Computed values

| Crystal | Space group | Method | Result | experiment |
|---|---|---|---|---|
| Cs3KNa8B4O12 | #25 | r2SCAN | crystallographic density D_x 3.60 g/cm^3; ΔE vs. competing phases 4 meV atom⁻¹; energy of cohesion 4.64 eV/atom | - |
| Ir2OsFeMn | #107 | r2SCAN | crystallographic density D_x 16.83 g/cm^3; ΔE vs. competing phases 117 meV atom⁻¹; energy of cohesion 6.20 eV/atom; electronic density of states at the Fermi level N(E_F) 0.72 per eV per atom | - |
| Pd4Hg2SbTe2 | P63/mmc | r2SCAN | crystallographic density D_x 10.37 g/cm^3; ΔE vs. competing phases 78 meV atom⁻¹; energy of cohesion 2.97 eV/atom; electronic density of states at the Fermi level N(E_F) 0.44 per eV per atom | - |
| ZnMo2 | #11 | r2SCAN | crystallographic density D_x 9.42 g/cm^3; ΔE vs. competing phases 86 meV atom⁻¹; energy of cohesion 4.19 eV/atom; electronic density of states at the Fermi level N(E_F) 0.46 per eV per atom | - |
| In10MgSe10S6 | #160 | r²SCAN+rVV10 | crystallographic density D_x 5.28 g/cm^3; energy of cohesion 3.47 eV/atom | - |
| Pt9Nb2B4 | #123 | r²SCAN+rVV10 | crystallographic density D_x 14.48 g/cm^3; energy of cohesion 6.55 eV/atom; electronic density of states at the Fermi level N(E_F) 0.336 per eV per atom | - |
| Ti7N8 | #42 | r2SCAN | crystallographic density D_x 4.97 g/cm^3; ΔE vs. competing phases 51 meV atom⁻¹; energy of cohesion 6.54 eV/atom; electronic density of states at the Fermi level N(E_F) 0.32 per eV per atom | - |
| PbTl15Au31NiSb4P28 | #6 | LDA | crystallographic density D_x 10.88 g/cm^3; ΔE vs. competing phases 41 meV atom⁻¹; electronic density of states at the Fermi level N(E_F) 0.29 per eV per atom | - |
| Al16Y8PN23 | #6 | r²SCANh | crystallographic density D_x 4.08 g/cm^3 | - |
| Zr (zirconium) | #166 | r2SCAN | crystallographic density D_x 6.43 g/cm^3; ΔE vs. competing phases 43 meV atom⁻¹; energy of cohesion 5.65 eV/atom; electronic density of states at the Fermi level N(E_F) 1.02 per eV per atom | Zr (P63/mmc): density = 6.53 g/cm³; Zr (hexagonal, P63/mmc): cohesive energy = 6.25 eV per atom |
| PdTe3 | #166 | r2SCAN | crystallographic density D_x 7.71 g/cm^3; ΔE vs. competing phases 70 meV atom⁻¹; energy of cohesion 2.91 eV/atom; electronic density of states at the Fermi level N(E_F) 0.57 per eV per atom | - |
| Al4Ga3AuCu6O14 | #146 | r2SCAN | crystallographic density D_x 6.34 g/cm^3; ΔE vs. competing phases 30 meV atom⁻¹; energy of cohesion 5.12 eV/atom | - |
| haydeeite (Cu3MgO6H6Cl2) | - | r²SCAN+U+rVV10 | crystallographic density D_x 3.39 g/cm^3; ΔE vs. competing phases -21 meV atom⁻¹ | - |
| Pb2Ca7Ge7F48 | #146 | r2SCAN | crystallographic density D_x 3.76 g/cm^3; ΔE vs. competing phases 10 meV atom⁻¹; energy of cohesion 4.57 eV/atom | - |
| Ca3WO6 (tricalcium tungstate) | #14 | r²SCAN+rVV10 | crystallographic density D_x 5.23 g/cm^3; ΔE vs. competing phases -50 meV atom⁻¹; energy of cohesion 6.32 eV/atom | - |
| rhombohedral gallium(III) fluoride | - | r²SCAN+rVV10 | crystallographic density D_x 4.73 g/cm^3; energy of cohesion 4.37 eV/atom | density = 4.47 g/cm³ (rhombohedral), cohesive energy = 4.35 eV per atom (heats of formation) |